crystal; space group; system; functional; remark; result
V2CrCo; P4/mmm; Cu substituting for Co, 1 in 8; PBEsol; -; "lattice constant a 2.882 Å; lattice constant c 5.655 Å; mean distance from the doped site to its 8 nearest neighbours 2.516 Å; change in volume per atom 0.402 %"
BiPd2Sr; Pna21; -; PET-OMAD-S (machine-learned potential); without LO-TO splitting; highest zone-center phonon 178 cm⁻¹